{"formula": "A-type La2O3", "case": "nearest-neighbor Al_La–Ge_La pair, charge 0, spin 1/2, about C1 symmetry, nucleus: La with 7 O at 2.34 to 2.76 Å, 3.8 Å from the atom with the most spin, mean of 2 alike", "xc": "HSE", "remark": "this charge is never the stable one; the isotropic part lacks core polarization", "isotropic part of the ¹³⁹La hyperfine tensor [MHz]": 27.7, "b(¹³⁹La) (A∥ = a_iso + 2b) [MHz]": 2.07}